Formula & System & Method & Remark & Electronic contribution to the reaction energy [eV] & Free energy change of the reaction at 200 °C, 1 bar of each gas [eV] & Free energy change of the reaction at 300 °C, 1 bar of each gas [eV] & Free energy change of the reaction at 400 °C, 1 bar of each gas [eV] \\
\hline
Mo(CH2CHCHCH2)3 (g) + 3 CH3CH2OH (g) = Mo (s) + 3 CH3CHO (g) + 6 C2H4 (g) & - & rev-vdW-DF2 & this method missed its lab check, putting depositions too far uphill & 2.85 & -1.89 & -2.77 & -3.63 \\
the reaction Ir(C2H4)2Cp(g) + 5/2 CH3CH(CH3)OH(g) → Ir(s) + 5/2 CH3C(CH3)O(g) + 9/2 C2H4(g) & - & optB88-vdW//rev-vdW-DF2 & this method missed its lab check, putting depositions too far uphill & 1.40 & -1.92 & -2.54 & -3.15 \\
the reaction Ru(acac)3(g) + 9/2 H2(g) → Ru(s) + 3 CH3CCH(g) + 3 C2H2(g) + 6 H2O(g) & acac: acetylacetonate & rev-vdW-DF2 & this method missed its lab check, putting depositions too far uphill & 10.95 & 5.22 & 4.02 & 2.84 \\
reaction Rh(Me-amd)(CO)2(g) + 13/2 H2O2(g) → Rh(s) + 4 CO2(g) + 2 HCN(g) + 3 H2(g) + 7 H2O(g) & Me-amd: N,N'-dimethylacetamidinate & rev-vdW-DF2 & this method missed its lab check, putting depositions too far uphill & -17.17 & -23.23 & -24.31 & -25.39 \\